DFT results

Be3Nb (R-3m); hybrid DFT (HSE06); density of states within about 0.4 eV of the Fermi energy: 0.214 states/eV per atom
PdCa₄N₂ (Cmcm), Sr_Ca center (4-fold site), on 1 of 16 sublattice sites; hybrid DFT (HSE06); theoretical widest DOS gap near the Fermi level EF: 0.821 eV; theoretical energy gap between occupied and unoccupied states: 0.821 eV
VW2CN2 (P-6m2), (11-20) surface, 5.7 Å film; MACE-MPA-0 (machine-learned potential); γ_surf: 2.32 J/m^2
Cu₂Y₂Te (P-6m2), Fe_Cu center (site 2 of 2), on 1 of 12 sublattice sites; PBEsol+DMFT; long-time d-shell moment in the paramagnet (maximum over sites): 1.163 μ_B; largest equal-time local magnetic moment of any d shell: 2.055 μ_B